Computed values

Within DFT (PBEsol), Hf1 Nb1 Ru4 Ti2 (space group P4/mmm) is found to have a lowest optical phonon at the zone centre (negative if imaginary) of 121.1 cm⁻¹, a resistivity from phonons at 300 K (in the basal plane) of 14.96 μΩ cm, a resistivity from phonons at 300 K (along c) of 15.19 μΩ cm, an electron-phonon coupling constant λ of 0.329 and an electrons' mean free path at 300 K of 14.28 nm.
ZrPtIn5 (space group P4/mmm) was studied in mBEEF, where its density of states within about 0.2 eV of the Fermi level equals 0.405 states/eV per atom.
Within DFT (PBEsol), TiTaNb (space group I4mm) is found to have a lowest optical phonon at the zone centre (negative if imaginary) of 146.1 cm⁻¹.
Within DFT (r2SCAN), Au3 C6 Li1 Na2 (space group R32) (remark: doubtful) is found to have a hole mass (harmonic mean over directions) of 0.852 m_e.
C1 S14 (space group R-3m) was studied in rVV10, where its theoretical smallest direct gap equals 2.216 eV.
Nb1 S6 Ta5 (space group P-31m) was studied in rSCAN, where its density of states within about 0.4 eV of the Fermi level equals 0.574 states/eV per atom.
Within PET-OMat-S (machine-learned potential), WRu2Co (space group P4/mmm) is found to have a volume of 13.5 Å³/atom.
Within DFT (PBEsol), Mg3 S4 Se2 Zn3 (space group P3m1) (remark: doubtful) is found to have a lattice thermal conductivity along the c axis at 300 K of 4.921 W/(m K).
Within GLLB-SC, Cd1 F2 Se2 Sr2 (space group P-4m2) is found to have a mean electron mass of 0.34 m_e.
Within DFT (PBEsol), La1 Na1 Se4 Sr2 (space group P2/m) ((001) biaxial strain, ε = -0.5%) is found to have an energy relative to the unstrained cell of 0.333 meV/atom and a mean in-plane stress, positive in tension of -0.376 GPa.
CsScS2 (space group P63/mmc) (-3% uniaxial strain along [1-100]) was studied in rVV10, where its volume equals 25.6 Å³/atom.
Within WC, Ca1 Mg6 N6 Sr2 (space group P-31m) is found to have a theoretical band gap of 1.89 eV.
Cs2PbCl2At2 (space group I4/mmm) was studied in HSE12s, where its volume equals 46.2 Å³/atom.
Ac1 As3 N1 P1 Zn2 (space group Cm) was studied in DFT (PBEsol), where its volume equals 20.6 Å³/atom.
Within PET-OMat-S (machine-learned potential), Al1 N4 Sc2 Y1 (space group R-3m) ((10-10) biaxial strain, ε = -1.6%) is found to have an energy relative to the unstrained cell of 7.531 meV/atom and a mean in-plane stress, positive in tension of -6.689 GPa.
Within DFT (r2SCAN), Na2Mg2AsSb (space group P4mm) is found to have a hole mass (harmonic mean over directions) of 0.465 m_e.
C2 Ga1 Nb4 Zn1 (space group P-6m2) was studied in DFT (r2SCAN), where its resistivity from phonons at 300 K (in the basal plane) equals 31.16 μΩ cm, its resistivity from phonons at 300 K (along c) equals 140.7 μΩ cm, its electron-phonon coupling constant λ equals 0.402 and its electrons' mean free path at 300 K equals 5.258 nm.
Within LC-ωPBE, Ba2 Ca1 Te3 (space group P-3m1) is found to have a theoretical smallest direct gap of 7.588 eV.
Al1 Au1 Mg4 (space group I422) was studied in DFT (r2SCAN), where its resistivity times mean free path, ρλ (along c) equals 12.69 10⁻¹⁶ Ω m².
Hf2 S3 Te1 (space group Pm) was studied in r2SCAN+D3(BJ), where its volume equals 25.0 Å³/atom.
Cd2HgZnS4 (space group R3m) (+3% uniaxial strain along [1-100], other dimensions held) was studied in evGW0@r2SCAN, where its theoretical band gap equals 1.46 eV.
Sr2SbBr (space group R-3m) was studied in DFT (r2SCAN), where its theoretical smallest direct gap equals 1.392 eV.
Co6 Mo1 Nb1 (space group P4/mmm) was studied in SOGGA, where its net moment equals 0.42 μB/atom.
Ca1 Cd2 Rb2 Te4 (space group C2/m) was studied in evGW0@PBEsol, where its theoretical smallest direct gap equals 2.373 eV.
Within SCAN+rVV10, Al2 Ga1 N3 (space group P6<sub>3</sub>mc) ((0001) biaxial strain, ε = -1%) is found to have an energy relative to the unstrained cell of 4.245 meV/atom and a mean in-plane stress, positive in tension of -5.358 GPa.
Cu1 O3 Si1 (space group Pmma) was studied in r2SCAN+rVV10 (remark: not the ground state; without LO-TO splitting), where its top optical phonon equals 1090 cm-1.
NbZn3Pt4 (space group I4/mmm) was studied in r2SCAN+SOC, where its density of states within about 0.4 eV of the Fermi level equals 0.554 states/eV per atom and its energy of mixing from NbPt and ZnPt in the P4/mmm structure equals 144.8 meV/atom.
Within hybrid DFT (HSE06), Ag2 F6 Pt1 (space group R-3) (remark: doubtful: it relaxed to a cell whose proportions differ from the given one's by over 8%) is found to have an energy of formation of -1.38 eV/atom.
Within DFT (PBEsol), NaLi2Sb (space group R3m) (remark: doubtful) is found to have a hole mass (harmonic mean over directions) of 0.268 m_e.
Nb4 Ta3 Ti1 (space group P4/mmm) was studied in DFT (r2SCAN), where its energy of formation equals 0.03 eV/atom.
Hf1 N3 Na1 Zr1 (space group C2/m) was studied in optB88-vdW (remark: doubtful), where its hole mass (harmonic mean over directions) equals 0.478 m_e.
Ni2 Pd1 Ru1 (space group P4/mmm) was studied in PBEsol+DMFT, where its largest lasting moment of a d shell in the paramagnet equals 0.589 μB, its largest instantaneous moment of a d shell equals 1.649 μB and its mass enhancement of the quasiparticles equals 1.676.